r2SCAN + SOC run on Ge(SeO3)2 in P21/c, holes (remark: The holes are so heavy that they may hop rather than move in bands, which the calculation assumes) finished: Seebeck coefficient at 600 K and a carrier concentration of 1e+18 cm⁻³ = 833 uV/K, Seebeck coefficient at 600 K and a carrier concentration of 1e+19 cm⁻³ = 635 uV/K, Seebeck coefficient at 600 K and a carrier concentration of 1e+20 cm⁻³ = 436 uV/K, Seebeck coefficient at 600 K and a carrier concentration of 1e+21 cm⁻³ = 240 uV/K
r2SCAN + SOC run on gypsum (CaSO4·2H2O), hole transport (remark: The holes are so heavy that they may hop rather than move in bands, which the calculation assumes) finished: Seebeck coefficient at 600 K and a carrier concentration of 1e+18 cm⁻³ = 886 uV/K, Seebeck coefficient at 600 K and a carrier concentration of 1e+19 cm⁻³ = 688 uV/K, Seebeck coefficient at 600 K and a carrier concentration of 1e+20 cm⁻³ = 489 uV/K, Seebeck coefficient at 600 K and a carrier concentration of 1e+21 cm⁻³ = 292 uV/K